First-principles data

The (001) face of monoclinic Cu2UO10P2 [C2/m] (terminated by a half layer of Cu, with O beneath) was studied in r2SCAN meta-GGA, where its surface relaxation Δz of the outer Cu atoms (relative to the slab center, outward positive) equals -0.79 Å. The (010) face of triclinic NiN4H10S2O8 [P-1] (H-terminated, with O beneath) was studied in r²SCAN+U+rVV10, where its surface energy σ equals 0.46 J/m2. Within r²SCAN with HSE06 band edges, N on the O site (N_O) in monoclinic Ag2SO3 [P21/c] (4e site (0.16, 0.62, 0.13)) is found to have a (+/0) defect level above the top of the valence band of 0.51 eV, a (+/0) defect level below the bottom of the conduction band of 3.00 eV, a (0/-) defect level above the top of the valence band of 1.15 eV and a (0/-) defect level below the bottom of the conduction band of 2.36 eV. The vacancy–H complex (Vac_O–H_i) in monoclinic ordered Hf0.5Zr0.5O2 [Pc] (alloy with ordered site occupancy) was studied in r2SCAN meta-GGA, where its (-/2-) defect level above the top of the valence band equals 4.29 eV and its (2-/3-) defect level above the top of the valence band equals 4.62 eV. Within r²SCAN+rVV10 with HSE06 band edges, vanadium on the Sb site in rhombohedral BiSb3Te6 [R-3m] (at the defect's most favorable μ limit) is found to have a defect formation energy ΔHD,q (q = +2, EF = EV) of 1.67 eV, a defect formation energy ΔHD,q (q = +1, EF = EV) of 1.10 eV, a defect formation energy ΔHD,q (q = 0, EF = EV) of 0.79 eV and a defect formation energy ΔHD,q (q = -1, EF = EV) of 0.79 eV. Within r2SCAN meta-GGA, the (110) face of cubic Al20Cr2Ce [Fd-3m] (terminated by a half layer of CrAl, with 2 Al beneath) is found to have a surface relaxation Δz of the outer Al atoms (relative to the slab center, outward positive) of -0.30 Å and a surface relaxation Δz of the outer Cr atoms (relative to the slab center, outward positive) of 0.00 Å. Within HSE06 hybrid DFT, the C–C complex (C_N–C_N) in orthorhombic Si2N2O [Cmc21] is found to have a binding energy Eb (Fermi energy at the valence band edge, isolated defects minus complex) of 0.94 eV, a binding energy Eb (Fermi energy at mid-gap, isolated defects minus complex) of -0.44 eV, a binding energy Eb (Fermi energy at the conduction band edge, isolated defects minus complex) of -0.83 eV and a binding energy Eb (neutral pair from neutral constituents, isolated defects minus complex) of -0.02 eV. Within r²SCAN with HSE06 band edges, Mg on the Cu site (Mg_Cu) in hexagonal Zn2CuCa2P3 [P63/mmc] (at the defect's most favorable μ limit) is found to have a formation energy ΔEf with the Fermi level at the center of the bandgap of 1.62 eV.